DFT results

Task: estimate the PBEsol result for Zn6Ir3Mg2 (C2/m).
Answer: Debye temperature from elastic constants 291.8 K

Task: estimate the PBEsol result for a Li atom occupying a Mg lattice site (site 2 of 2) in WScMg2O6 (R3) (1 in 8).
Answer: energy of substitution -0.16 eV

Q: What does LDA give for RbO2 (010) (C2/c) (4.5 Å film) (remark: doubtful: it includes the strain energy of another functional's geometry)?
A: The surface energy per unit area is 0.35 J m-2.

Task: estimate the BEEF-vdW result for Ni2InSnBi2 (P42/mcm).
Answer: N(E) within ~0.4 eV of E_F 0.509 states/eV per atom

Task: estimate the r²SCAN+D3(BJ) result for Bi2La2O4I3Br (I4mm).
Answer: optical transition energy (median) 6.066 eV and formation energy referenced to the P4mm phases of LaBiO2I2 and LaBiO2Br2 12.85 meV atom⁻¹

Task: estimate the MACE-MPA-0 (machine-learned potential) result for ZnTiZr4 (P4/mmm) (remark: doubtful: it relaxed to a cell whose proportions differ from the given one's by over 8%).
Answer: enthalpy of formation -0.06 eV per atom

Task: estimate the PBEsol result for Cu4AgPt2 (R3m).
Answer: N(E) within ~0.2 eV of E_F 0.357 states/eV per atom, VRH shear modulus G 71.67 GPa, Young's modulus (Voigt–Reuss–Hill average) 191.2 GPa, single-crystal elastic constant C11 336.3 GPa, single-crystal elastic constant C12 140.4 GPa and single-crystal elastic constant C13 119.5 GPa

Q: What does MACE-MPA-0 (machine-learned potential) give for FePt2Mn (Cmmm)?
A: The cell volume per atom is 14.4 Å³ per atom.